| Crystal | Symmetry | Case | Method | Remark | Highest zone-center phonon [cm⁻¹] |
|---|---|---|---|---|---|
| HgPtCl6 | C2/m | +3% uniaxial strain along [001] | rVV10 | without LO-TO splitting | 307 |
| LuCo2Ge2 | I4/mmm | -3% uniaxial strain along [001] | r2SCAN meta-GGA | without LO-TO splitting | 317 |
| ZnMgSr2 | P4/mmm, #123 | [100]–[001] shear strain: +2.25% | PET-OMat-S (machine-learned potential) | without LO-TO splitting | 161 |
| PtPdW | Cmcm, #63 | biaxial ε∥ = +1.2%, (100) plane | PET-MAD-S 1.6 (machine-learned potential) | without LO-TO splitting | 229 |
| SnCu2STeSe | P21, #4 | - | DFT (PBEsol) | without LO-TO splitting | 289 |
| strontium hexafluorotitanate | Fm-3m, #225 | - | DFT (PBEsol) | without LO-TO splitting | 633 |
| BiTiTe2 | P-6m2, #187 | - | r2SCAN meta-GGA | without LO-TO splitting | 295 |
| RbHg4P2Bi | R-3m | - | PET-MAD-S 1.6 (machine-learned potential) | without LO-TO splitting | 217 |